First-principles data

At the r2SCAN ΔSCF level, Be on Si's site next to O on C's site in 4H-SiC [P63mc] (4H polytype, charge 0, on the C site with 4 Si at 1.88 to 1.90 Å and the Si site with 4 C at 1.88 to 1.89 Å, atom: Be with 3 C at 1.79 to 1.80 Å, part of the defect) (remark: such values missed their lab check, which had only other elements; functionals differ on Be's initial-state shifts) shows an initial-state part of the Be 1s shift (relative to Be on Si's site at charge -2) of 1.13 eV and a final-state (screening) part of the Be 1s shift (relative to Be on Si's site at charge -2) of 0.34 eV.
According to r2SCAN ΔSCF, the arsenic–beryllium complex (As$_\text{Ga}$–Be$_\text{Ga}$) in zinc-blende gallium monoarsenide [F-43m, No. 216] (charge +1, atom: Be with 4 As at 2.27 to 2.34 Å, part of the defect) (remark: such values missed their lab check, which had only other elements; one k-point can split like atoms by about 0.3 eV; functionals differ on Be's initial-state shifts) has an initial-state part of the Be 1s shift (relative to Be on Ga's site at charge -1) of 0.52 eV.
According to r2SCAN ΔSCF, B on Be's site next to F on O's site in wurtzite BeO [P63mc] (charge -2, atom: Be with 2 O at 1.65 to 1.67 Å, 1 F at 1.73 Å and 1 B at 1.90 Å, 1.7 Å from the defect) (remark: such values missed their lab check, which had only other elements; functionals differ on Be's initial-state shifts) has an initial-state part of the Be 1s shift (relative to the perfect crystal) of -1.53 eV and a final-state (screening) part of the Be 1s shift (relative to the perfect crystal) of -0.50 eV.
According to r2SCAN ΔSCF, Be on In's site next to Mg on In's site in zinc-blende InP [F-43m] (charge 0, atom: Be with 4 P at 2.16 to 2.21 Å, part of the defect) (remark: such values missed their lab check, which had only other elements; one k-point can split like atoms by about 0.3 eV; functionals differ on Be's initial-state shifts) has an initial-state part of the Be 1s shift (relative to Be on In's site at charge -1) of 0.07 eV and a final-state (screening) part of the Be 1s shift (relative to Be on In's site at charge -1) of 0.01 eV.
At the r2SCAN ΔSCF level, the beryllium–oxygen complex (Be$_\text{B}$–O$_\text{N}$) in BN (boron nitride) [F-43m, No. 216] (charge 0, atom: Be with 3 N at 1.63 Å and 1 O at 1.70 Å, part of the defect) (remark: such values missed their lab check, which had only other elements; functionals differ on Be's initial-state shifts) shows an initial-state part of the Be 1s shift (relative to Be on B's site at charge -1) of 1.47 eV and a final-state (screening) part of the Be 1s shift (relative to Be on B's site at charge -1) of 0.10 eV.